{"compound": "amorphous Ga2O3", "system": "Ga atom (bonded to 4 O; 2.62 Å from the defect) at an O vacancy holding one H (charge +1; as H on metal; the missing O was bonded to 3 Ga; nearest metals Ga at 1.9 Å, Ga at 2.2 Å, Ga at 2.6 Å, Ga at 2.7 Å and Ga at 2.9 Å)", "method": "r²SCAN", "remark": "such values missed their lab check; a learned potential made the glass", "⁷¹Ga quadrupole coupling constant (C_Q) [MHz]": 27.8, "electric field gradient asymmetry parameter": 0.70}
{"compound": "a-Ga-Zn-O (cation ratio Ga:Zn = 5:1)", "system": "Ga atom (bonded to 4 O and 1 H; to 4 O without the defect; 1.78 Å from the defect) at an O vacancy holding one H (charge -1; as H on metal; the missing O was bonded to 2 Ga and 1 Zn; nearest metals Ga at 1.4 Å, Ga at 1.8 Å, Zn at 2.8 Å, Ga at 3.2 Å and Ga at 3.3 Å)", "method": "r²SCAN", "remark": "such values missed their lab check; a learned potential made the glass; metals trap two of the electrons", "⁷¹Ga quadrupole coupling constant (C_Q) [MHz]": 21.2, "electric field gradient asymmetry parameter": 0.12}
{"compound": "a-In-Ga-O (cation ratio In:Ga = 1:2)", "system": "Ga atom (bonded to 6 O; 3.69 Å from the defect) at an O vacancy holding two H (charge 0; as two H on metals; the missing O was bonded to 3 Ga; nearest metals Ga at 1.9 Å, Ga at 2.3 Å, Ga at 2.4 Å, Ga at 2.9 Å and Ga at 3.0 Å)", "method": "HSE06 on r2SCAN geometries", "remark": "such values missed their lab check; a learned potential made the glass", "⁷¹Ga quadrupole coupling constant (C_Q) [MHz]": -6.6}
{"compound": "a-In-Ga-O (cation ratio In:Ga = 1:5)", "system": "Ga atom (bonded to 4 O at 1.80 to 1.89 Å), defect-free, quenched sample 8", "method": "HSE06 on r2SCAN geometries", "remark": "such values missed their lab check; a learned potential made the glass", "⁷¹Ga quadrupole coupling constant (C_Q) [MHz]": -20.2}
{"compound": "a-Ga-Zn-O (cation ratio Ga:Zn = 2:1)", "system": "Ga atom (bonded to 4 O at 1.81 to 1.94 Å), defect-free, quenched sample 4", "method": "HSE06 on r2SCAN geometries", "remark": "such values missed their lab check; a learned potential made the glass", "⁷¹Ga quadrupole coupling constant (C_Q) [MHz]": 24.2}
{"compound": "amorphous 1:4:1 indium-gallium-zinc oxide", "system": "Ga atom (bonded to 5 O; 3.70 Å from the defect) at interstitial H (charge -1; as H on metal; nearest metals Ga at 1.8 Å, In at 1.9 Å, Ga at 2.8 Å, Ga at 3.0 Å and Zn at 3.2 Å)", "method": "r²SCAN", "remark": "such values missed their lab check; a learned potential made the glass; usually not the lowest form at this charge", "⁷¹Ga quadrupole coupling constant (C_Q) [MHz]": -6.5, "electric field gradient asymmetry parameter": 0.41}
{"compound": "amorphous 2:3:1 indium-gallium-zinc oxide", "system": "Ga atom (bonded to 5 O; 3.33 Å from the defect) at interstitial H (charge -1; as H on metal; nearest metals Ga at 1.9 Å, Ga at 2.0 Å, In at 2.0 Å, Zn at 2.6 Å and In at 3.3 Å)", "method": "r²SCAN", "remark": "such values missed their lab check; a learned potential made the glass; usually not the lowest form at this charge", "⁷¹Ga quadrupole coupling constant (C_Q) [MHz]": 13.9, "electric field gradient asymmetry parameter": 0.68}